{"formula": "BiGaSeO₆", "sg": "P3̄1c, trigonal", "xc": "r2SCAN", "conduction-band effective mass [m₀]": 0.53}
{"formula": "In₂PaCl₆", "sg": "P2₁/c, monoclinic", "xc": "r2SCAN+rVV10", "conduction-band effective mass [m₀]": 32.00}
{"formula": "LaH₂I", "sg": "R3̄m, rhombohedral", "xc": "r2SCAN+rVV10", "conduction-band effective mass [m₀]": 2.00}
{"formula": "BaCdZn₂F₈", "sg": "P1̄, triclinic", "xc": "r2SCAN", "conduction-band effective mass [m₀]": 0.57}
{"formula": "TlAg2CrF8", "sg": "P2/m", "xc": "r2SCAN+U", "conduction-band effective mass [m₀]": 0.73}
{"formula": "BaCu₂HfS₄", "sg": "I222, orthorhombic", "xc": "r2SCAN", "conduction-band effective mass [m₀]": 0.88}
{"formula": "K2Sn(OH)6", "sg": "R-3", "xc": "r2SCAN", "conduction-band effective mass [m₀]": 0.44}
{"formula": "Rb₂PuI₂Cl₄", "sg": "C2/m, monoclinic", "xc": "r2SCAN+rVV10", "conduction-band effective mass [m₀]": 20.00}
{"formula": "Ra3SrTe4", "sg": "Cmmm", "xc": "r2SCAN+rVV10", "conduction-band effective mass [m₀]": 0.42}
{"formula": "MgTi4(PO4)6", "sg": "R-3", "xc": "r2SCAN", "conduction-band effective mass [m₀]": 28.00}
{"formula": "Na₃Sm₂YS₆", "sg": "C2/m, monoclinic", "xc": "r2SCAN", "conduction-band effective mass [m₀]": 0.56}
{"formula": "Cu₂HgSnTe₂S₂", "sg": "C2, monoclinic", "xc": "HSE06 + SOC", "conduction-band effective mass [m₀]": 0.10}
{"formula": "Na6SrBr8", "sg": "Fm-3m", "xc": "r2SCAN+rVV10", "conduction-band effective mass [m₀]": 0.34}
{"formula": "Cs₃Re₂OCl₁₀", "sg": "I4/mmm, tetragonal", "xc": "r2SCAN+rVV10", "conduction-band effective mass [m₀]": 44.00}
{"formula": "PmTbS₃", "sg": "Pnma, orthorhombic", "xc": "r2SCAN", "conduction-band effective mass [m₀]": 0.40}
{"formula": "K₂Sn(NH₂)₆", "sg": "R3̄, rhombohedral", "xc": "r2SCAN", "conduction-band effective mass [m₀]": 0.46}
{"formula": "Cs₂S₂", "sg": "P4₁2₁2, tetragonal", "xc": "r2SCAN+rVV10", "conduction-band effective mass [m₀]": 2.20}
{"formula": "Bi(HSeO₃)(SeO₃)", "sg": "Cmc2₁, orthorhombic", "xc": "r2SCAN+rVV10", "conduction-band effective mass [m₀]": 1.70}
{"formula": "NaCeMnWO₆", "sg": "R3m, rhombohedral", "xc": "r2SCAN+U", "conduction-band effective mass [m₀]": 5.80}
{"formula": "Na₃NdTm₂Te₆", "sg": "C2/m, monoclinic", "xc": "r2SCAN+rVV10", "conduction-band effective mass [m₀]": 0.46}
{"formula": "RbHg₂UCl₆", "sg": "P3̄m1, trigonal", "xc": "r2SCAN+rVV10", "conduction-band effective mass [m₀]": 23.00}
{"formula": "Ba10CuZn4W5O30", "sg": "C2/m", "xc": "r2SCAN", "conduction-band effective mass [m₀]": 7.90}
{"formula": "C₁₈H₁₀Cl₂O₂", "sg": "P1̄, triclinic", "xc": "r2SCAN+rVV10", "conduction-band effective mass [m₀]": 6.10}
{"formula": "MgSnP2", "sg": "I-42d", "xc": "r2SCAN", "conduction-band effective mass [m₀]": 0.19}
{"formula": "C7H18N2O6", "sg": "P21", "xc": "r2SCAN+rVV10", "conduction-band effective mass [m₀]": 44.00}
{"formula": "Rb₂Sc₂TiS₆", "sg": "C2/m, monoclinic", "xc": "r2SCAN+rVV10", "conduction-band effective mass [m₀]": 1.50}
{"formula": "CsTa₃O₆(SeO₃)₂", "sg": "P3̄m1, trigonal", "xc": "r2SCAN", "conduction-band effective mass [m₀]": 1.20}
{"formula": "AgBe₄SbO₇", "sg": "P6₃mc, hexagonal", "xc": "r2SCAN", "conduction-band effective mass [m₀]": 0.39}
{"formula": "Rb₃KMn₂Cl₈", "sg": "P3̄m1, trigonal", "xc": "r2SCAN+U+rVV10", "conduction-band effective mass [m₀]": 0.53}
{"formula": "IrI₂Br", "sg": "C2/m, monoclinic", "xc": "r2SCAN+rVV10", "conduction-band effective mass [m₀]": 0.98}
{"formula": "K2AgCuF6", "sg": "Fm-3m", "xc": "r2SCAN", "conduction-band effective mass [m₀]": 1.00}
{"formula": "C₇H₄N₄S", "sg": "P2₁/c, monoclinic", "xc": "r2SCAN+rVV10", "conduction-band effective mass [m₀]": 5.80}